DFT results

At the r²SCAN level, Na2ThF6 (P321) shows an average volume per atom of 13.0 A^3/atom.

According to r2SCAN+D4, trigonal BiTeI (P3m1, No. 156) has a net magnetic moment μ of 0.00 μB/atom.